DFT results

Crystal  Space group  System  lab value  Functional  Computed band gap [eV]
monoclinic SnGe2Si3N8  C2/m, monoclinic  +1.2% axial strain in the [100] direction  -  GLLB-SC  2.71
HfTiSi2  Pmn21  -  -  DFT (PBE)  0.00
cesium-I  -  (111)-plane biaxial strain: -3%  unstrained Cs (bcc, Im-3m): band gap = 0 eV (a metal, no gap)  DFT (PBE)  0.00
NaCl-type sodium iodide  -  -  band gap = 5.9 eV (rock salt, mostly low-temperature values)  DFT (r2SCAN)  4.47